BaGeTe₂ [C2/c, #15] by r2SCAN and r2SCAN+rVV10 => highest polar longitudinal frequency 177 cm-1